{"compound": "tetragonal Mn₃CuAl₄", "space_group": "P4/mmm, no. 123", "system": "V_{Al}⁰ center (next to 4 Al, 4 Cu and 4 Mn), 32-atom cell, from the pure elements", "method": "r2SCAN", "formation energy E_f [eV]": 2.0}
{"compound": "tetragonal Hf₂Ga₂Al", "space_group": "P4/mbm, no. 127", "system": "V_{Al}⁰ center, 40-atom cell, from the pure elements", "method": "PET-OMat-S (machine-learned potential)", "formation energy E_f [eV]": 1.7}